Calculated properties

## 3C-SiC (F-43m), B on Si's site next to B on Si's site, 3C polytype, charge 0, Cs symmetry, atom: the defect's B with the longer distance to its nearest C, with 3 C as neighbours
r²SCAN results
largest principal self-force constant with all other atoms frozen: 22.5 eV/Å²
self-force constant along the middle principal axis with the rest of the lattice frozen: 22.2 eV/Å²
lowest eigenvalue of the single-atom Hessian (all other atoms frozen): 13.9 eV/Å²